{"compound": "hydroxylated (-111) surface of monoclinic HfO₂ (2.3 terminal OH/nm², 2.3 bridging OH/nm², 2.3 H₂O/nm²)", "system": "C atom (in C2H3O2; bonded to 3 H and C) of reacted acetic acid (split into C2H3O2 (on Hf) and H (on O)), adsorbed at an areal density of 0.76/nm²", "method": "PBEsol ΔSCF on r²SCAN+rVV10 geometries", "remark": "its lab check passed, but had no case like this; other products may be lower", "C 1s binding energy (referenced to the vacuum level of the adsorbate-free surface, calibrated to one measured line) [eV]": 290.23}
{"compound": "the gas-phase reaction RuI3 + H2 → RuHI2 + HI", "method": "ωB97M-V//PBE0-D3(BJ)", "remark": "not checked against measurements", "ΔrH(298 K) [kJ mol⁻¹]": 49.3, "Gibbs free energy change of the reaction at 298 K and 1 bar [kJ mol⁻¹]": 41, "Gibbs free energy change of the reaction at 500 K and 1 bar [kJ mol⁻¹]": 35, "Gibbs free energy change of the reaction at 700 K and 1 bar [kJ mol⁻¹]": 30}
{"compound": "gas-phase ion-pair formation e⁻ + SnMe3(vinyl) → SnMe2(vinyl)⁺ + CH3⁻ + e⁻", "method": "ωB97M-V//ωB97X-D3(BJ)", "remark": "not checked against measurements", "thermodynamic threshold energy at 0 K [eV]": 9.17}
{"compound": "amorphous Ga-Zn-O with Ga:Zn = 1:5", "system": "O atom (bonded to 1 Ga and 3 Zn at 1.83 to 2.10 Å), sample 2, generated by quenching, no defect introduced", "method": "HSE06 on r²SCAN geometries", "remark": "such values missed their lab check; a learned potential made the glass", "¹⁷O NMR quadrupolar coupling parameter C_Q [MHz]": -2.62}
{"compound": "reaction CH3NH* → CH3N* + H* on Si-terminated ZrSi2(021) (axes c < a < b)", "method": "RPBE//rev-vdW-DF2", "activation energy (Ea) relative to the adsorbed reactant state [eV]": 1.38}
{"compound": "amorphous In-Ga oxide (In:Ga = 1:1)", "system": "Ga atom (bonded to 4 O; 3.86 Å from the defect) at an O vacancy holding one H (charge -1; as H on metal; the missing O was bonded to 3 In and 1 Ga; nearest metals In at 2.0 Å, Ga at 2.1 Å, In at 2.2 Å, In at 2.4 Å and Ga at 3.2 Å)", "method": "LAK on r²SCAN geometries", "remark": "such values missed their lab check; a learned potential made the glass; it may ionize in a larger cell; metals trap two of the electrons, and in HSE06 such forms are almost never as stable as charge +1", "⁷¹Ga NMR quadrupolar coupling parameter C_Q [MHz]": 6.0}
{"compound": "a-InGaZnO₄ at a low density of 5.53 g/cm³", "system": "In atom (bonded to 4 O and 1 H; to 5 O without the defect; 1.86 Å from the defect) at interstitial H (charge -1; as H on metal; nearest metals Zn at 1.7 Å, In at 1.9 Å, Zn at 3.0 Å, Ga at 3.3 Å and Ga at 3.5 Å)", "method": "LAK on r²SCAN geometries", "remark": "such values missed their lab check, which had only other elements; a learned potential made the glass; usually not the lowest form at this charge", "indium-115 quadrupolar coupling C_Q [MHz]": 145}
{"compound": "4H-SiC", "space_group": "P63mc", "system": "As on C's site, on the 2b site with 4 Si neighbours at a mean 1.88 Å", "method": "r²SCAN with HSE06 band edges", "remark": "a further charge may be stable; this method missed its lab check", "highest stable defect charge state [e]": 1, "lowest stable charge state [e]": 0.00}
{"compound": "porous methylated silica glass (SiCOH) containing two CH3 groups per three Si (modeled by Si₂₇C₁₈O₄₅H₅₄)", "system": "reaction Si-CH3 + NH3 → Si-NH2 + CH4 of one molecule with one Si-CH3 bond, transition-state structure for one Si–C bond (initially 1.84 Å) chosen for its low-lying TS, where the attacked Si has 3 O and 1 C neighbors and the leaving C has 3 H and 1 Si, at 109°, 112° and 112° to the bond", "method": "r²SCAN+rVV10", "remark": "the glass is a bond-switching model", "Bader charge on Si at the site of attack [e]": 3.18, "AIM charge on the departing carbon atom [e]": -0.48, "Bader charge of the nitrogen from the molecule [e]": -1.52, "net Bader charge on the transferring H [e]": 0.47}
{"compound": "gaseous S2F10", "system": "name: disulfur decafluoride", "method": "ωB97X-D3(BJ)", "shortest distance between bonded sulfur and fluorine atoms [Å]": 1.570, "largest sulfur–fluorine bond length [Å]": 1.582, "distance between the S atoms [Å]": 2.271}
{"compound": "P-doped amorphous SiO2 (PSG) with eight Si atoms for every P atom (simulation cell Si₃₂P₄O₇₄)", "system": "one He atom, bottleneck of one cell, ring = 6 Si + 6 O, d(bottleneck center–nearest atom) = 2.11 Å in the unperturbed host, guest–host d_min = 2.29 Å for He···O", "method": "r²SCAN+rVV10", "remark": "not checked against measurements; the glass is a bond-switching model", "energy barrier for permeation from the gas phase to the highest saddle point on the most favourable path through the glass [eV]": 0.27, "migration energy Em (deepest site to the peak of the lowest-barrier path across the glass) [eV]": 0.32, "zero-point energy correction to the permeation barrier [eV]": 0.05}
{"compound": "hexagonal lanthanum(III) oxide", "system": "O–H complex (Oᵢ–Hᵢ), charge 0, spin 1/2, about Cs symmetry, nucleus: O with 1 O at 2.02 Å and 4 La at 2.32 to 2.54 Å, with the most spin", "method": "PBEsol on HSE06 geometries", "remark": "this charge is never the stable one", "isotropic part of the ¹⁷O hyperfine tensor [MHz]": -76.3, "uniaxial hyperfine constant b of the oxygen-17 nucleus (A∥ = a + 2b) [MHz]": -70.9, "¹⁷O quadrupole coupling constant [MHz]": -6.39, "net spin within the atom's Voronoi cell [electrons]": 0.453}